Within HSEsol, Y₅Ni₂As in Fmmm is found to have an average DOS within approximately ±0.4 eV of the Fermi level of 0.646 states/eV per atom.

Within DFT (PBEsol), Hf substituting for Zr (site 2 of 2) in Zr4GaC2P in P-6m2 (25% Hf) is found to have an average DOS within approximately ±0.4 eV of the Fermi level of 0.411 states/eV per atom.

Within DFT (r2SCAN), Cd on the Al site (site 1 of 2) in AgCu₁₅Al₄ in P4/mmm (25% Cd) is found to have an average DOS within approximately ±0.4 eV of the Fermi level of 0.305 states/eV per atom.

The neutral Sn vacancy in Ca₄SnP in P4/mmm (24-atom cell) was studied in DFT (r2SCAN), where its average DOS within approximately ±0.4 eV of the Fermi level equals 0.486 states/eV per atom.

Within r²SCAN+rVV10, Nb substituting for Ta (8-fold site) in Ta3Ru4Al in R-3m (1 in 12) is found to have an average DOS within approximately ±0.4 eV of the Fermi level of 0.739 states/eV per atom.

Within MS-PBEl, Zr on the Al site (site 1 of 2) in D022 VAl₃ in I4/mmm (1 in 27) (remark: doubtful: the average over energy may be far from the value at the Fermi level itself, and can even change the other way) is found to have an average DOS within approximately ±0.4 eV of the Fermi level of 0.293 states/eV per atom.

Within DFT (PBEsol), N on the O site in Hf₃O in P6₃22 (1 in 6) is found to have an average DOS within approximately ±0.4 eV of the Fermi level of 0.571 states/eV per atom.

Within hybrid DFT (HSE06), a neutral C interstitial in Ca3Cu4 in R-3 (28-atom cell) is found to have an average DOS within approximately ±0.4 eV of the Fermi level of 0.366 states/eV per atom.

Cd on the Ga site in Mg₅GaSn in P4/mmm (1 in 8) was studied in hybrid DFT (HSE06) (remark: doubtful), where its average DOS within approximately ±0.4 eV of the Fermi level equals 0.240 states/eV per atom.

Within DFT (r2SCAN), O on the P site in BaCu₂P₄ in Fddd (1 in 24) is found to have an average DOS within approximately ±0.4 eV of the Fermi level of 0.163 states/eV per atom.

Co₄V₂SiGe₃ in Amm2 was studied in HISS (remark: doubtful: the cells may be in different spin or electronic states, so their differences needn't come from the stated change), where its average DOS within approximately ±0.4 eV of the Fermi level equals 0.210 states/eV per atom, its near-EF spin polarization equals 27.77 % and its largest on-site spin moment equals 2.616 μB.

A neutral Ni vacancy (site 1 of 4) in Ca3LaNi8 in R3m (36-atom cell) was studied in r²SCAN-L, where its average DOS within approximately ±0.4 eV of the Fermi level equals 0.774 states/eV per atom.

The neutral Bi vacancy in Mg₃Rh₃Bi in R3̄m (28-atom cell) was studied in revTPSS, where its average DOS within approximately ±0.4 eV of the Fermi level equals 0.312 states/eV per atom.

MoSi₂ in Pnma was studied in r²SCAN+SOC, where its average DOS within approximately ±0.4 eV of the Fermi level equals 0.097 states/eV per atom.

Within PBEsol+SOC, FeCo₉ in P6̄m2 is found to have an average DOS within approximately ±0.4 eV of the Fermi level of 1.088 states/eV per atom, a largest on-site spin moment of 2.360 μB and a maximum absolute m_orb over all atomic sites of 0.086 μB.

Au4InSnSb2 in I4/mmm was studied in HISS, where its average DOS within approximately ±0.4 eV of the Fermi level equals 0.393 states/eV per atom.

La₂Ir₄GeAs₃ in P4̄m2 was studied in DFT (PBEsol), where its average DOS within approximately ±0.4 eV of the Fermi level equals 0.526 states/eV per atom.

Within DFT-LDA, a neutral Os vacancy in UOs2Si2 in C2/m (30-atom cell) is found to have an average DOS within approximately ±0.4 eV of the Fermi level of 1.366 states/eV per atom, a net magnetic moment of the simulation cell (spin only) of 0.000 μB and a largest on-site spin moment of 1.236 μB.

The neutral Ni vacancy (site 1 of 3) in Y₂Ni₄ZnAs₃ in P4̄m2 (30-atom cell) was studied in DFT (PBEsol), where its average DOS within approximately ±0.4 eV of the Fermi level equals 0.531 states/eV per atom.

Within LAK, the neutral Ni vacancy (next to 4 Al, 4 Cu and 6 Ni) in Ni₃CuAl₂ in P4/mmm (24-atom cell) (remark: doubtful: the average over energy may be far from the value at the Fermi level itself, and can even change the other way) is found to have an average DOS within approximately ±0.4 eV of the Fermi level of 0.448 states/eV per atom.

A neutral Ni vacancy (site 2 of 2) in Pd2Ni2AgIn5 in P3m1 (30-atom cell) was studied in DFT (r2SCAN), where its average DOS within approximately ±0.4 eV of the Fermi level equals 0.404 states/eV per atom.

Within DFT (PBEsol), the neutral O vacancy (next to 2 Rh) in Ba₄RhO₆ in I4/mmm (33-atom cell) is found to have an average DOS within approximately ±0.4 eV of the Fermi level of 0.385 states/eV per atom.

Within hybrid DFT (HSE06), the neutral Y vacancy (next to 2 Pd and 6 Rh) in Y₆Rh₅Pd in Cmmm (36-atom cell) is found to have an average DOS within approximately ±0.4 eV of the Fermi level of 0.397 states/eV per atom.

Se on the Te site in ordered YTe₀.₅S₀.₅ in R3m (1 in 13) was studied in HSEsol (remark: doubtful: the average over energy may be far from the value at the Fermi level itself, and can even change the other way), where its average DOS within approximately ±0.4 eV of the Fermi level equals 0.237 states/eV per atom.

Within hybrid DFT (HSE06), a neutral Pd vacancy (site 4 of 4) in Nb2Pd9Bi in P4/mmm (24-atom cell) is found to have an average DOS within approximately ±0.4 eV of the Fermi level of 0.488 states/eV per atom.

Within HSE03, Mg2RuSn in P63/mmc (remark: doubtful: the average over energy may be far from the value at the Fermi level itself, and can even change the other way) is found to have an average DOS within approximately ±0.4 eV of the Fermi level of 0.526 states/eV per atom.

Within DFT (r2SCAN), the neutral W vacancy (site 3 of 3) in TaW₇ in R3̄m (32-atom cell) is found to have an average DOS within approximately ±0.4 eV of the Fermi level of 0.448 states/eV per atom.

Within hybrid DFT (HSE06), Pd substituting for Ni in TaNi4Cu in F-43m (1 in 16) is found to have an average DOS within approximately ±0.4 eV of the Fermi level of 0.478 states/eV per atom.

A neutral Pt antisite on the Se site in La₂PtSe in P6₃/mmc (32-atom cell) was studied in mTASK, where its average DOS within approximately ±0.4 eV of the Fermi level equals 0.552 states/eV per atom.

Within DFT (PBEsol), As on the Si site in Mg₂LaSi₂ in I4/mmm (4.17% As) is found to have an average DOS within approximately ±0.4 eV of the Fermi level of 0.426 states/eV per atom.

Within BLYP, Nb substituting for Ta (site 2 of 3) in Li2Ta3N5 in C2/m (5.56% Nb) is found to have an average DOS within approximately ±0.4 eV of the Fermi level of 0.143 states/eV per atom.

Au on the Ge site in Fe₁₃Ge₃ in Pm3̄m (1 in 6) was studied in DFT (r2SCAN), where its average DOS within approximately ±0.4 eV of the Fermi level equals 0.628 states/eV per atom, its near-EF spin polarization equals -45.29 %, its net magnetic moment of the simulation cell (spin only) equals 68.57 μB and its largest on-site spin moment equals 2.863 μB.